| Crystal | Case | Functional | Remark | Result |
|---|---|---|---|---|
| amorphous indium gallium zinc oxide with an atomic ratio of In:Ga:Zn = 1:2:1 | O atom (bonded to 1 In, 2 Ga and 1 Zn; 3.96 Å from the defect) at interstitial H (charge -1; as a hydroxyl; nearest metals Ga at 2.4 Å, Zn at 2.5 Å, Zn at 2.5 Å, In at 2.6 Å and Ga at 2.8 Å) | LAK on r²SCAN geometries | such values missed their lab check; a learned potential made the glass; metals trap two of the electrons, and in HSE06 such forms are almost never as stable as charge +1 | ¹⁷O QCC (C_Q) -2.13 MHz |
| Cu(100) with 1.0 F/nm² on the terrace | etch step *CuF + *F → CuF2(g) (the Cu is an adatom, and takes F from the terrace), 1.01 nm^2 surface supercell | r²SCAN+rVV10 | not checked against measurements | reaction energy excluding product desorption -0.12 eV |
| hexagonal gallium(III) nitride | Fe–vacancy defect pair (Fe_Ga–V_N), charge +2, spin 2, about Cs symmetry, nucleus: Ga with 4 N at 1.93 to 1.96 Å, 3.21 Å from the atom with the most spin, mean of 2 alike | HSE06 | the isotropic part lacks core polarization | A_iso(⁶⁹Ga) 14.1 MHz; ⁶⁹Ga anisotropic hyperfine parameter b (A∥ = a + 2b) 1.29 MHz |
| Si(100)-(2×1), with one H on each dimer atom | etch step (*Si)2(*SiH)SiH + HF(g) → (*Si)(*SiH)SiHF + *SiH (HF breaking the Si-Si back bond), 1.18 nm² cell | ωB97M-V//r²SCAN+rVV10 | r2SCAN+rVV10 missed its lab check on barriers | activation energy from the adsorbed state 1.85 eV; ETS relative to the separated reactants 1.64 eV; reverse barrier 2.18 eV; largest cumulative energy rise between any state and a later one on the reaction pathway 1.85 eV |
| amorphous Al₂O₃ surface with an OH density of 7.2 nm⁻² | reaction O-H* + SiH2Cl2 → O-SiH2Cl* + HCl, simulation cell cross-section 1.11 nm² | r²SCAN+rVV10 | not checked against measurements; one patch of a glass that a learned potential made; other bonds change too; the slab has a lower form | E(adsorbed products) − E(separated reactants) -1.23 eV; reaction energy from the separated reactants to the separated products -0.76 eV; desorption energy E_des of the gas-phase product 0.47 eV |
| t-phase HfO₂ (P42/nmc) with 3.12% Ca (cation-site basis) and 1.56% compensating O vacancies (O-site basis) | -1% biaxial strain relative to the polar phase's (001) plane, lowest-energy orientation for this phase, one Hf₃₁CaO₆₃ SQS cell | r²SCAN+rVV10 | this method missed its lab check; linear only in small fields; functionals disagree widely | orientationally averaged static dielectric constant, clamped cell 64.5; out-of-plane static permittivity at fixed strain, fourfold axis in plane 94.7; minimum principal static dielectric constant (clamped, constant strain) 18.5; intermediate principal low-frequency dielectric constant at constant strain, ionic plus electronic 77.9; highest principal static k value at fixed strain 97.0 |
| the gas-phase dissociative electron attachment e⁻ + CrO2Cl(NH2) → CrO2(NH2)⁻ + Cl | - | r²SCAN-D4//ωB97X-D3(BJ) | not checked against measurements; the double hybrid and the other functionals disagree | minimum energy thermochemically required for the reaction at 0 K 1.65 eV |
| the reaction CH3NH2* → CH2NH2* + H* on Al-terminated RuAl(100) | - | harmonic transition-state theory on RPBE//rev-vdW-DF2 | - | log10 of the reverse reaction rate per site in s⁻¹ at unit coverages and 300 °C -0.5; log10 of the reaction probability per incident gas molecule at 300 °C -12.4 |
| gas-phase dissociative electron attachment e⁻ + Mg(OH)(OMe) → Mg(OH) + OCH3⁻ | - | ωB97M-V//ωB97X-D3(BJ) | not checked against measurements | minimum energy thermochemically required for the reaction at 0 K 2.60 eV |
| a free-standing (100) film of 6 cation layers cut from antipolar orthorhombic (Pbca) ZrO2 | indexed on a 10.1 × 5.3 × 5.1 Å cell, with 1 HCl taken up on each face per 27 Å² cell | HSE06 on r²SCAN+rVV10 geometries | not checked against measurements | γ_surf (mean of both faces, relative to the crystal and free HCl at 0 K) 0.65 J/m^2; formation energy relative to monoclinic P21/c bulk and gas-phase HCl at 0 K 235.1 meV per cation; energy of the uncleaved crystal above the bulk monoclinic phase (space group P21/c) 55.1 meV per cation; mean HCl uptake energy per molecule, relative to the adsorbate-free film (negative if downhill) -1.846 eV |
| CH3C(CH)NCCHN adsorbed on Al/Co-terminated CoAl(110) | - | RPBE//rev-vdW-DF2 | the same calculation in rev-vdW-DF2 missed its lab check | formation energy taking CH₄(g), NH₃(g) and H₂(g) as reference states 7.98 eV |
| the reaction star-C4* → CCC* + C* on Si-terminated NiSi2(111) | star-C4: three bare carbon atoms around a fourth | harmonic transition-state theory on r²SCAN+rVV10//rev-vdW-DF2 | the same calculation in rev-vdW-DF2 missed its lab check on barriers; the surface itself rearranges; the barrier may be far too high, as the path may not begin at the reactant's lowest pose | log10 of the forward rate constant in s⁻¹ at 200 °C 7.4; log10 of the forward rate constant in s⁻¹ at 300 °C 8.6; log10 of the forward rate constant in s⁻¹ at 400 °C 9.4; log10 of the reverse reaction rate per site in s⁻¹ at unit coverages and 300 °C 2.7 |